First-principles data

compound & space group & case & theory & coherence contribution to lattice thermal conductivity in percent \\
\hline
Sm3Cu3Sb4 & I-43d & at 300 K & r²SCAN & 9 \\
Na₃LiP₂O₇ & C222₁ & 300 K & r²SCAN & 49 \\
Rb₃Ta(O₂)₄ (rubidium tetraperoxotantalate) & I4̄2m & 300 K & r²SCAN & 28 \\
Er₃Au₃Sb₄ & I4̄3d & 300 K & r²SCAN & 9 \\